Li1 Sm2 Te5 Y1 (space group C2/m, #12) by r2SCAN meta-GGA (remark: 4f levels left out) → calculated smallest direct gap 1.51 eV
Cs5PtAu3 (space group P63/mmc) by HSE06 hybrid DFT → calculated smallest direct gap 1.81 eV, calculated SOC-corrected band gap 1.32 eV
Ag1 O6 P1 Sc2 (space group P1̄, #2) by r2SCAN+rVV10 → calculated smallest direct gap 3.26 eV
B1 Cu2 Ga1 S4 (space group I4̄2m, #121) by HSE06 hybrid DFT → calculated smallest direct gap 1.90 eV
Ba2 F24 P1 V3 (space group R3̄, #148) by HSE06 hybrid DFT → calculated smallest direct gap 5.07 eV, mass density 1.41 g/cm3, E_compound − E_competing phases 22 meV atom⁻¹
La3 O6 Sc1 (space group R3̄, #148) by HSE06 hybrid DFT → calculated smallest direct gap 5.64 eV
Ra1 Te3 (space group P4₂/ncm, #138) by HSE06 hybrid DFT → calculated smallest direct gap 1.33 eV, calculated SOC-corrected band gap 1.11 eV
Co1 Ir2 S5 (space group P2₁/m, #11) by r2SCAN+rVV10 → calculated smallest direct gap 0.50 eV
Fe1 P4 Si2 (space group Cm, #8) by r2SCAN+rVV10 → calculated smallest direct gap 1.38 eV
Ba1 O6 Sb2 (space group P3̄1m, #162) by HSE06 hybrid DFT → calculated smallest direct gap 4.94 eV
Cr2 Mg1 S4 (space group Fd3̄m, #227) by HSE06 hybrid DFT → calculated smallest direct gap 2.87 eV
Sc2 Te4 V1 (space group Cm, #8) by HSE06 hybrid DFT → calculated smallest direct gap 0.95 eV, calculated SOC-corrected band gap 0.63 eV